DFT results

Formula; System; Method; Remark; Result
a Si dangling bond (backed by two Ge and one O) near the interface of HfO2/SiO2 on Si0.75Ge0.25(001) strained to Si; 0.4 Å into the Si0.75Ge0.25 from interface 4, the lower (001) face of Si0.75Ge0.25 against SiO2, total charge 0, reaction: among the atoms of Si-Cl + H2O, a step that breaks Si-Cl and forms Si-O, Hf-Cl and Cl-H; HISS; "one path at one site in one model; not checked against measurements"; product-state energy referenced to the isolated neutral passivated defect and gaseous H2O -0.72 eV
bulk InP (F-43m) in which 3.7% of the indium sites are occupied by carbon (impurity density 7.3×10²⁰ cm⁻³); periodic array of neutral dopants, at the undoped r2SCAN+rVV10 lattice, site symmetry 3m, no spin-orbit coupling; TASK on r2SCAN geometries; "not checked against measurements; another form is close in energy, and other methods may prefer it"; "total moment μ_tot per dopant 1 μ_B; local magnetic moment of C 0.36 μ_B; magnetic moment on the neighbours of C 0.00 μ_B"
pair of neutral Ti and Kr atoms in vacuum; lowest electronic state found, spin-unrestricted; scalar-relativistic Hartree-Fock; unlike r2SCAN's; "difference between the numbers of majority- and minority-spin electrons at 0.9 Å 4; difference between the numbers of majority- and minority-spin electrons at 1 Å 6; difference between the numbers of majority- and minority-spin electrons at 1.2 Å 6; difference between the numbers of majority- and minority-spin electrons at 1.3 Å 2; difference between the numbers of majority- and minority-spin electrons at 1.4 Å 2; difference between the numbers of majority- and minority-spin electrons at 2 Å 2"
Cl substituting for Si at the coincidence interface of Si-terminated CoSi2(111) with two sheets of graphene; one solute atom per 1.10 nm², matched at 3:7 surface cells, rotated by 10.9°, graphene strained by 0.1% and 0.1%; r2SCAN+rVV10; "the same calculation in r2SCAN missed its lab check; an idealized interface, with no sites tried inside the graphene"; "Rice-Wang change in cleavage work per impurity atom (negative when embrittling), impurity left on the CoSi2 side of the cleaved interface -0.14 eV; W_sep(segregated) − W_sep(clean) per unit area, solute on the CoSi2 fracture surface -0.02 J m-2"
SiF4 adsorption complex on an isolated two-dimensional MoS2 single layer; coverage 0.72 per nm², intact; HSE06-D3//r2SCAN+rVV10; not checked against measurements; E_ads (negative for stable adsorption) -0.32 eV
the second transition state in the aqueous cleavage of the Si-N bond of Si(NH2)2(OH)-N(SiH3)2 (a cluster model of silicon nitride) by HF2⁻; "3 further explicit waters, etchant at 1 mol/L, associative path; at this point: 2 H transfers"; ωB97M-V/SMD//B3LYP-D4; -; "Wiberg bond index of the Si–N bond to the leaving group 0.63; IAO net charge q(Si) of the central atom 1.78 e; leaving-nitrogen IAO charge -1.34 e"
cyclo[CH(O)CHCH2CH2CHCH]* + * → cyclo[CH(O)CHCH2CHCHCH]* + H* over Ir(111); -; harmonic transition-state theory on r2SCAN+rVV10//rev-vdW-DF2; the same calculation in rev-vdW-DF2 missed its lab check on barriers; "log10 of the forward rate constant in s⁻¹ at 200 °C 11.7; log10 of the forward rate constant in s⁻¹ at 300 °C 11.9; log10 of the forward rate constant in s⁻¹ at 400 °C 12.1; log10 of the reverse rate constant in s⁻¹ at 300 °C, per site at unit coverages 4.1"
chlorinated monoclinic HfO2(-111), with 9.2 Cl per nm²; ligand transfer Cl* + BBr3 → Br* + BClBr2, which hands Br to a top Hf atom (originally bonded to 4 O and 3 Cl), 1.31 nm² cell; HSE06-D3(BJ)//r2SCAN+rVV10; "not checked against measurements; a far lower form of the product probably exists; includes the strain of a crowded layer"; "reaction energy from the separated reactants to the separated products -0.12 eV; energy of the adsorbed product state with respect to the separated reactants -0.56 eV; product desorption energy 0.44 eV"